First-principles data

ZrTaIr2 (Pm) | SevenNet-l3i5 (machine-learned potential) (remark: without LO-TO splitting) | top optical phonon 183 cm⁻¹
YRhIn2 (Cmcm), biaxial ε∥ = +0.8%, (100) plane | r2SCAN meta-GGA (remark: without LO-TO splitting) | top optical phonon 178 cm⁻¹
Ag2MnPbTe4 (I-42m), at the lattice parameters of Ag2HgPbTe4 | DFT (PBEsol) (remark: without LO-TO splitting) | top optical phonon 208 cm⁻¹
PbTiO3 (P21/m), biaxial ε∥ = +3%, (100) plane | DFT (PBEsol) (remark: without LO-TO splitting) | top optical phonon 795 cm⁻¹ [measured: unstrained PbTiO3 (tetragonal, P4mm): highest zone-centre phonon = 794 cm⁻¹ (single crystal, A1(LO3) mode, Raman)]
CaNbB4 (P6/mmm) | SevenNet-0 (machine-learned potential) (remark: without LO-TO splitting) | top optical phonon 704 cm⁻¹
Cu2SnSiS4 (I-42m), at the lattice parameters of Cu2CoSiS4 | SevenNet-l3i5 (machine-learned potential) (remark: without LO-TO splitting) | top optical phonon 573 cm⁻¹
MgPdCuGa (F-43m) | DFT (PBEsol) (remark: without LO-TO splitting) | top optical phonon 288 cm⁻¹
Na2H2S (C2/c) | PET-MAD-S 1.6 (machine-learned potential) (remark: without LO-TO splitting) | top optical phonon 4278 cm⁻¹
hcp Ar (P63/mmc) | rVV10 (remark: without LO-TO splitting) | top optical phonon 90 cm⁻¹
SnPbGe3Si3 (Pm), biaxial ε∥ = +1.6%, (001) plane | GFN1-xTB (tight binding) (remark: without LO-TO splitting) | top optical phonon 316 cm⁻¹
MgCd4Se2Te3 (R3m), 4 GPa | HSE06 hybrid DFT (remark: without LO-TO splitting) | top optical phonon 304 cm⁻¹
KTiO3 (C2/m), on the lattice of KHfO3 | HSEsol+SOC (remark: without LO-TO splitting) | top optical phonon 930 cm⁻¹
Hg4S2SeTe (P3m1) | PET-OMat-S+D3(BJ) (machine-learned potential) (remark: without LO-TO splitting) | top optical phonon 269 cm⁻¹
Sn3Ge3Se2Te4 (Cm), 4.5 GPa | rVV10 (remark: without LO-TO splitting) | top optical phonon 168 cm⁻¹
InGa2AlAs4 (I-4) | SOGGA (remark: without LO-TO splitting) | top optical phonon 342 cm⁻¹
MgHfPd2 (Fm-3m), biaxial ε∥ = +3%, (111) plane | DFT-LDA (remark: without LO-TO splitting) | top optical phonon 303 cm⁻¹
Cd2HgZnS4 (R3m) | DFT (PBEsol) (remark: without LO-TO splitting) | top optical phonon 321 cm⁻¹
Ga3B4P7 (I-4m2), 6 GPa | r2SCAN meta-GGA (remark: without LO-TO splitting) | top optical phonon 748 cm⁻¹
CdZn4Te4S (I-4) | DFT-LDA (remark: without LO-TO splitting) | top optical phonon 298 cm⁻¹
FrKCl2 (R-3m) | r2SCAN meta-GGA (remark: without LO-TO splitting) | top optical phonon 145 cm⁻¹
Mo2Ge (P-31m) | PET-OMAD-S (machine-learned potential) (remark: without LO-TO splitting) | top optical phonon 325 cm⁻¹
Tl2WO4 (I-42m) | HSE06 hybrid DFT (remark: without LO-TO splitting) | top optical phonon 948 cm⁻¹
Rb2CsKAg4S4 (C2/m), +2% biaxial strain in the (100) plane, other dimensions held | CHGNet 0.3.0 (machine-learned potential) (remark: without LO-TO splitting) | top optical phonon 186 cm⁻¹
Ni2In3 (P-3m1) | r2SCAN meta-GGA (remark: without LO-TO splitting) | top optical phonon 208 cm⁻¹